DFT results

Formula; Symmetry; System; Theory; Remark; ⁵³Cr principal hyperfine coupling constant (smallest in magnitude) [MHz]; Second-strongest principal component of the chromium-53 hyperfine interaction [MHz]; ⁵³Cr A-tensor principal component of largest magnitude [MHz]; Core spin-polarisation contribution to the ⁵³Cr Fermi contact term [MHz]
disilicon dinitride oxide (Si2N2O); Cmc2_1, no. 36; Cr incorporated on the Si sublattice (CrSi), charge -1, spin 3/2, about C1 symmetry, nucleus: Cr with 1 O at 1.84 Å and 3 N at 1.91 to 1.92 Å, part of the defect and with the most spin; HSE06; "transition-metal guests' couplings missed their lab check; the orbital term is left out, and may be large"; 17.2; 24.9; 30.7; 51.1